Calculated properties

Task: estimate the DFT (r2SCAN) result for ZrMo2N4 [C2/c].
Answer: density 6.92 g/cm³, energy above competing phases 71 meV/atom, cohesive energy 6.06 eV/atom and states at Fermi level 0.36 per eV per atom

Q: What does hybrid DFT (HSE06) give for AlVO4 (aluminium orthovanadate) [P3121]?
A: The net magnetic moment is 0.00 μB per atom.

Q: What does DFT (r2SCAN) give for the (112) face of LiSi2N3 [Imm2] (remark: may be polar)?
A: The surface energy is 2.54 J/m².

Q: What does r2SCAN+U give for Mn3F8 [P-1]?
A: The volume is 12.6 Å³ per atom.

Task: estimate the r2SCAN+rVV10 result for the (111) surface of Sc3RhO6 [Ia-3].
Answer: ionization potential 5.00 eV

Task: estimate the DFT (r2SCAN) result for Zn3Ba3N4 [C2/m].
Answer: calculated least direct gap 1.35 eV

Q: What does r2SCAN+rVV10 give for SnSc2O5 [P21/c]?
A: The density is 5.16 g/cm³, the energy above competing phases is 59 meV/atom and the cohesive energy is 6.39 eV/atom.

Q: What does DFT (r2SCAN) give for AlMn2MgGe2 [P4/nmm]?
A: The bulk modulus is 70 GPa.